| Formula | Space group | Case | Functional | Remark | Bulk modulus [GPa] | experiment |
|---|---|---|---|---|---|---|
| CaPdP | No. 194 | - | MACE-MPA-0 (machine-learned potential) | - | 77 | - |
| CaYCo2Ga | No. 44 | - | DFT (r2SCAN) | - | 86 | - |
| Sn5SiN8 | No. 166 | - | PET-OMat-S (machine-learned potential) | - | 168 | - |
| Ba2ZnGa | No. 44 | - | PET-OMat-S (machine-learned potential) | - | 23 | - |
| BaSc2S4O12 | No. 2 | - | MACE-MPA-0 (machine-learned potential) | - | 41 | - |
| BaHfV2O8 | P-3m1 | - | DFT (PBEsol) | - | 70 | - |
| BaCaPCl | R3m | - | DFT (PBEsol) | - | 34 | - |
| Ca2CrNbO6 | C2/m | - | MACE-MPA-0+D3(BJ) (machine-learned potential) | - | 174 | - |
| TiTa2Mo6 | No. 162 | - | SevenNet-0 (machine-learned potential) | - | 226 | - |
| VCrB4 | No. 51 | at the lattice parameters of VWB4 | DFT (r2SCAN) | - | 203 | - |
| BaPdCuGa | No. 160 | - | hybrid DFT (HSE06) | - | 52 | - |
| diamond-cubic Ge | Fd-3m | - | Tersoff (force field) | - | 76 | bulk modulus = 77 GPa (diamond structure, single crystal) |
| CrCd3 | No. 221 | - | DFT (PBEsol) | not the ground state | 75 | - |
| Pb3SnS4 | No. 65 | - | MACE-MPA-0 (machine-learned potential) | - | 51 | - |
| Rb2HCl | No. 123 | - | DFT (r2SCAN) | - | 15 | - |
| TaTi3P2 | I4mm | - | PET-OMat-S (machine-learned potential) | - | 170 | - |